| compound | space group | case | lab value | method | computed E$_{gap}$ [eV] |
|---|---|---|---|---|---|
| Ca$_{3}$BPO$_{3}$ | P6$_{3}$/mmc, hexagonal | - | - | HSE06 | 3.3 |
| ordered LaIn$_{0.5}$Ga$_{0.5}$ | Fm$\bar{3}$m, cubic | - | - | HSE06 | 0.0 |
| Ca$_{2}$SiAl | Cmcm, orthorhombic | - | - | LDA | 0.0 |
| rhombohedral aluminum carbide | - | shear strain of +2.25% between the [1$\bar{1}$00] and [0001] directions | unstrained Al4C3 (R-3m): band gap 3.0 eV (approximate value) | M08-HX | 4.5 |